{"formula": "Ge2Ni2Zr", "sg": "I4/mmm, tetragonal", "xc": "DFT (PBEsol)", "in-plane ρλ product [10⁻¹⁶ Ω m²]": 12.39, "ρ0 × λ (∥ c) [10⁻¹⁶ Ω m²]": 7.821, "Poisson's ratio νH in the Hill approximation": 0.332, "longitudinal sound speed in the polycrystalline material [km s⁻¹]": 5.527, "speed of sound (shear waves, polycrystal) [km s⁻¹]": 2.774, "elastic Debye temperature θD [K]": 380.5}
{"formula": "Au2PdSn", "sg": "R3m", "case": "on the lattice of Au2CuSn", "xc": "DFT (PBEsol)", "in-plane ρλ product [10⁻¹⁶ Ω m²]": 9.832, "ρ0 × λ (∥ c) [10⁻¹⁶ Ω m²]": 9.481}
{"formula": "gamma-AlTi", "xc": "r2SCAN+SOC", "in-plane ρλ product [10⁻¹⁶ Ω m²]": 8.546, "ρ0 × λ (∥ c) [10⁻¹⁶ Ω m²]": 10.81}
{"formula": "Ba4LiZn", "sg": "P4/mmm", "xc": "DFT (PBEsol)", "in-plane ρλ product [10⁻¹⁶ Ω m²]": 19.55, "ρ0 × λ (∥ c) [10⁻¹⁶ Ω m²]": 60.22, "Poisson's ratio νH in the Hill approximation": 0.196, "longitudinal sound speed in the polycrystalline material [km s⁻¹]": 2.471, "speed of sound (shear waves, polycrystal) [km s⁻¹]": 1.520, "elastic Debye temperature θD [K]": 142.9}
{"formula": "AgPd2V", "sg": "P4/mmm, tetragonal", "xc": "r2SCAN meta-GGA", "in-plane ρλ product [10⁻¹⁶ Ω m²]": 7.020, "ρ0 × λ (∥ c) [10⁻¹⁶ Ω m²]": 11.91}
{"formula": "AgNbZn2", "sg": "P4/mmm, tetragonal", "xc": "r2SCAN meta-GGA", "in-plane ρλ product [10⁻¹⁶ Ω m²]": 11.14, "ρ0 × λ (∥ c) [10⁻¹⁶ Ω m²]": 17.98}
{"formula": "CaGePPd2", "sg": "I4mm, tetragonal", "xc": "DFT (PBEsol)", "in-plane ρλ product [10⁻¹⁶ Ω m²]": 16.38, "ρ0 × λ (∥ c) [10⁻¹⁶ Ω m²]": 9.733, "Poisson's ratio νH in the Hill approximation": 0.342, "longitudinal sound speed in the polycrystalline material [km s⁻¹]": 4.915, "speed of sound (shear waves, polycrystal) [km s⁻¹]": 2.411, "elastic Debye temperature θD [K]": 311.7}
{"formula": "NbP2Y", "sg": "R-3m, rhombohedral", "case": "on the lattice of YHfP2", "xc": "DFT (PBEsol)", "in-plane ρλ product [10⁻¹⁶ Ω m²]": 18.30, "ρ0 × λ (∥ c) [10⁻¹⁶ Ω m²]": 24.68}
{"formula": "NiRu2", "sg": "P-3m1, trigonal", "case": "+1.6% biaxial strain in the (0001) plane", "xc": "DFT (PBEsol)", "in-plane ρλ product [10⁻¹⁶ Ω m²]": 3.837, "ρ0 × λ (∥ c) [10⁻¹⁶ Ω m²]": 6.429, "average in-plane stress (σxx + σyy)/2 (tensile > 0) [GPa]": 9.774}
{"formula": "CaLa2Mg", "sg": "P4/mmm, tetragonal", "case": "on the lattice of CaLa2Zn", "xc": "DFT (PBEsol)", "in-plane ρλ product [10⁻¹⁶ Ω m²]": 20.89, "ρ0 × λ (∥ c) [10⁻¹⁶ Ω m²]": 23.74}
{"formula": "RhRu2Ta", "sg": "I-4m2, tetragonal", "case": "on the lattice of TaRhCu2", "xc": "r2SCAN meta-GGA", "in-plane ρλ product [10⁻¹⁶ Ω m²]": 6.337, "ρ0 × λ (∥ c) [10⁻¹⁶ Ω m²]": 7.093}
{"formula": "ordered ZrW0.5Mo0.5", "sg": "P4mm, tetragonal", "xc": "DFT (PBEsol)", "in-plane ρλ product [10⁻¹⁶ Ω m²]": 7.426, "ρ0 × λ (∥ c) [10⁻¹⁶ Ω m²]": 13.24, "Poisson's ratio νH in the Hill approximation": 0.311, "longitudinal sound speed in the polycrystalline material [km s⁻¹]": 4.793, "speed of sound (shear waves, polycrystal) [km s⁻¹]": 2.509, "elastic Debye temperature θD [K]": 316.5}
{"formula": "GeLaSeY", "sg": "R3m, rhombohedral", "xc": "r2SCAN meta-GGA", "in-plane ρλ product [10⁻¹⁶ Ω m²]": 91.27, "ρ0 × λ (∥ c) [10⁻¹⁶ Ω m²]": 107.6}
{"formula": "AlCuRu2", "sg": "P4mm, tetragonal", "case": "on the lattice of Ag2CuAl", "xc": "DFT (PBEsol)", "in-plane ρλ product [10⁻¹⁶ Ω m²]": 28.82, "ρ0 × λ (∥ c) [10⁻¹⁶ Ω m²]": 70.93}
{"formula": "HfOSTi", "sg": "R3m, rhombohedral", "xc": "r2SCAN+rVV10", "in-plane ρλ product [10⁻¹⁶ Ω m²]": 11.26, "ρ0 × λ (∥ c) [10⁻¹⁶ Ω m²]": 19.19}
{"formula": "AgNiSc2", "sg": "P4/mmm, tetragonal", "xc": "r2SCAN meta-GGA", "in-plane ρλ product [10⁻¹⁶ Ω m²]": 8.965, "ρ0 × λ (∥ c) [10⁻¹⁶ Ω m²]": 8.491}
{"formula": "Si3Zn", "sg": "P-6m2, hexagonal", "xc": "BEEF-vdW", "in-plane ρλ product [10⁻¹⁶ Ω m²]": 4.338, "ρ0 × λ (∥ c) [10⁻¹⁶ Ω m²]": 6.064}
{"formula": "Sb2Sc3Te", "sg": "P-3m1, trigonal", "xc": "DFT (PBEsol)", "in-plane ρλ product [10⁻¹⁶ Ω m²]": 20.81, "ρ0 × λ (∥ c) [10⁻¹⁶ Ω m²]": 25.76, "Poisson's ratio νH in the Hill approximation": 0.260, "longitudinal sound speed in the polycrystalline material [km s⁻¹]": 4.651, "speed of sound (shear waves, polycrystal) [km s⁻¹]": 2.650, "elastic Debye temperature θD [K]": 301.9}
{"formula": "CaF2-type NiSi2", "case": "+2% biaxial strain in the (001) plane", "xc": "MS-PBEl", "in-plane ρλ product [10⁻¹⁶ Ω m²]": 12.51, "ρ0 × λ (∥ c) [10⁻¹⁶ Ω m²]": 14.74}
{"formula": "Ag3Mg2Y", "sg": "P4/mmm, tetragonal", "xc": "DFT (PBEsol)", "in-plane ρλ product [10⁻¹⁶ Ω m²]": 9.930, "ρ0 × λ (∥ c) [10⁻¹⁶ Ω m²]": 11.93, "Poisson's ratio νH in the Hill approximation": 0.300, "longitudinal sound speed in the polycrystalline material [km s⁻¹]": 4.163, "speed of sound (shear waves, polycrystal) [km s⁻¹]": 2.223, "elastic Debye temperature θD [K]": 275.0}
{"formula": "Hf2In2N", "sg": "R-3m, rhombohedral", "xc": "DFT (PBEsol)", "in-plane ρλ product [10⁻¹⁶ Ω m²]": 15.44, "ρ0 × λ (∥ c) [10⁻¹⁶ Ω m²]": 19.73, "Poisson's ratio νH in the Hill approximation": 0.275, "longitudinal sound speed in the polycrystalline material [km s⁻¹]": 4.331, "speed of sound (shear waves, polycrystal) [km s⁻¹]": 2.413, "elastic Debye temperature θD [K]": 303.8}
{"formula": "CaRhSi", "sg": "P4/nmm, tetragonal", "xc": "DFT (PBEsol)", "in-plane ρλ product [10⁻¹⁶ Ω m²]": 15.91, "ρ0 × λ (∥ c) [10⁻¹⁶ Ω m²]": 17.30, "Poisson's ratio νH in the Hill approximation": 0.228, "longitudinal sound speed in the polycrystalline material [km s⁻¹]": 5.432, "speed of sound (shear waves, polycrystal) [km s⁻¹]": 3.223, "elastic Debye temperature θD [K]": 397.4}
{"formula": "BaLu3", "sg": "P4/mmm, tetragonal", "xc": "r2SCAN meta-GGA", "in-plane ρλ product [10⁻¹⁶ Ω m²]": 12.82, "ρ0 × λ (∥ c) [10⁻¹⁶ Ω m²]": 35.46}
{"formula": "HfMo2Ti2", "sg": "R-3m, rhombohedral", "xc": "DFT (PBEsol)", "in-plane ρλ product [10⁻¹⁶ Ω m²]": 11.59, "ρ0 × λ (∥ c) [10⁻¹⁶ Ω m²]": 7.075, "Poisson's ratio νH in the Hill approximation": 0.333, "longitudinal sound speed in the polycrystalline material [km s⁻¹]": 5.080, "speed of sound (shear waves, polycrystal) [km s⁻¹]": 2.542, "elastic Debye temperature θD [K]": 332.0}